Calculated properties

| compound | space group | functional | result | experiment |
|---|---|---|---|---|
| RuCoMnP | #129 | DFT-r2SCAN | density 8.64 g cm⁻³; energy above the lowest-energy combination of other phases 165 meV/atom; cohesive energy 4.74 eV atom⁻¹; density of states at the Fermi level 0.27 per eV per atom | - |
| Zr2ThI6 | P63/mcm, no. 193 | r2SCAN+rVV10 | density 6.52 g cm⁻³; energy above the lowest-energy combination of other phases 55 meV/atom; cohesive energy 4.08 eV atom⁻¹ | - |
| matteuccite (NaHSO<sub>4</sub>·H<sub>2</sub>O) | - | DFT-r2SCAN | density 2.11 g cm⁻³; energy above the lowest-energy combination of other phases 12 meV/atom; cohesive energy 3.96 eV atom⁻¹ | density = 2.1 g/cm³ (monoclinic) |
| CoMnO3 | R-3 | DFT-PBE | density 5.62 g cm⁻³; energy above the lowest-energy combination of other phases 8 meV/atom; cohesive energy 5.02 eV atom⁻¹; density of states at the Fermi level 0.66 per eV per atom | - |
| TaZrN<sub>3</sub> | #62 | DFT-r2SCAN | density 9.05 g cm⁻³; cohesive energy 7.10 eV atom⁻¹ | - |
| Rh<sub>6</sub>ScP<sub>4</sub> | #187 | DFT-r2SCAN | density 8.58 g cm⁻³; energy above the lowest-energy combination of other phases 54 meV/atom; cohesive energy 5.51 eV atom⁻¹; density of states at the Fermi level 0.41 per eV per atom | - |
| yttrium monotelluride | #194 | DFT-PBE | density 6.06 g cm⁻³; energy above the lowest-energy combination of other phases 16 meV/atom; cohesive energy 4.64 eV atom⁻¹; density of states at the Fermi level 0.76 per eV per atom | - |
| TiMnLa<sub>2</sub>O<sub>6</sub> | #225 | r2SCAN+U | density 6.30 g cm⁻³; energy above the lowest-energy combination of other phases 134 meV/atom | - |